Within r²SCAN+rVV10, F-adsorbed Rh(111) (θ = 5.4 F/nm², initially adsorbate-free surface) (surface area of 0.75 nm² per cell) (remark: r2SCAN+rVV10's magnetism here may be an artefact; this method missed its lab check on level shifts) is found to have a WF of 6.31 eV and a ΔΦ relative to the unmodified surface of 1.07 eV.
Within PBEsol on rescaled r²SCAN geometries, a freestanding (112) thin film (t = 1.09 nm) of tetragonal NbP (space group I4_1md, #109) (10-atomic-layer slab, asymmetric termination, ordered N adsorption on the Nb-terminated top side at a coverage of 3.4 × 10¹⁴ atoms/cm²) (remark: this method missed its lab check on elements' work functions) is found to have an electron work function W, mean of the top and bottom sides of 4.56 eV.
Within RPBE//r²SCAN+rVV10, S/TiN(100) with 11.2 S atoms nm⁻² adsorbed on the originally clean surface (surface area of 0.71 nm² per cell) (remark: a rebuilt layer, which a real surface needn't reach) is found to have a WF of 5.90 eV and a ΔΦ relative to the unmodified surface of 3.27 eV.
A freestanding (101) thin film (t = 1.12 nm) of tetragonal CuAl2 (space group I4/mcm, #140) (18 atomic planes, both surfaces ending in Al 0.34 Å above the adjacent Cu plane as cut, ordered N overlayer adsorbed on the upper surface at a coverage of 4.3 atoms nm⁻²) was studied in PBEsol on rescaled r²SCAN geometries (remark: this method missed its lab check on elements' work functions; partly reconstructed from the ideal cut), where its electron work function W, mean of the top and bottom sides equals 4.43 eV.